DFT results

Task: estimate the PET-OMat-S (machine-learned potential) result for WRu₂Zn (Fm3̄m) (at a pressure of 5 GPa).
Answer: lowest q = 0 optical phonon frequency ν_opt (minus sign if imaginary) 136.2 cm^-1

Task: estimate the DFT-HSE06 result for CaMgZn₂Al (I4̄m2) (ε_biax = +0.75% in the (001) plane).
Answer: lowest q = 0 optical phonon frequency ν_opt (minus sign if imaginary) 102.1 cm^-1

Q: What does DFT-r2SCAN give for ordered Sr₀.₅Ca₀.₅Sc₂O₄ (F4̄3m) (ε_biax = +2.25% in the (110) plane)?
A: The lowest q = 0 optical phonon frequency ν_opt (minus sign if imaginary) is 146.9 cm^-1.

Task: estimate the MACE-MPA-0 (machine-learned potential) result for Ru₂AgNi (P4mm).
Answer: lowest q = 0 optical phonon frequency ν_opt (minus sign if imaginary) 84.18 cm^-1

Q: What does rVV10 give for PtSeSO₈ (Cm)?
A: The lowest q = 0 optical phonon frequency ν_opt (minus sign if imaginary) is 75.24 cm^-1.

Q: What does DFT-r2SCAN give for NaCuHgSiSSe₃ (P1)?
A: The lowest q = 0 optical phonon frequency ν_opt (minus sign if imaginary) is 31.16 cm^-1.

Q: What does DFT-PBEsol give for BaMgB₂O₅ (C2) (ε_biax = +1% in the (100) plane)?
A: The lowest q = 0 optical phonon frequency ν_opt (minus sign if imaginary) is 99.48 cm^-1.

Q: What does DFT-PBEsol give for Li₅Cd₄ (P3̄m1)?
A: The lowest q = 0 optical phonon frequency ν_opt (minus sign if imaginary) is 46.85 cm^-1, the phonon-induced electrical resistivity parallel to the basal plane at 300 K is 10.77 uOhm cm, the phonon-limited electrical resistivity ρc at 300 K is 16.25 uOhm cm, the electron-phonon coupling strength λ is 0.443 and the mean free path of electrons at 300 K is 9.634 nm.

Q: What does HSEsol give for ZrMoZn4 (F-43m)?
A: The lowest q = 0 optical phonon frequency ν_opt (minus sign if imaginary) is 100.6 cm^-1.

Task: estimate the MACE-MPA-0 (machine-learned potential) result for K2NaAuO (P4/mmm).
Answer: lowest q = 0 optical phonon frequency ν_opt (minus sign if imaginary) 30.46 cm^-1

Task: estimate the PET-MAD-S 1.6+D3(BJ) (machine-learned potential) result for Ag₂ZrCl₆ (R3̄) (ε_biax = +2% in the (0001) plane).
Answer: lowest q = 0 optical phonon frequency ν_opt (minus sign if imaginary) 41.44 cm^-1

Q: What does DFT-PBEsol give for Cs₂SeI₄ (I4/mmm) (ε_biax = -1.5% in the (001) plane)?
A: The lowest q = 0 optical phonon frequency ν_opt (minus sign if imaginary) is 13.31 cm^-1, the ⟨ε∞⟩ is 4.229 and the long-wavelength index of refraction (isotropic average) is 2.056.